Calculated properties

Compound  Space group  System  Method  Defect formation energy at mid-gap [eV]
ordered BeGe0.5Si0.5P2  I-4, #82  carbon on the phosphorus site (C_P), at the allowed chemical potentials that minimize its formation energy  r2SCAN with HSE06 band edges  1.87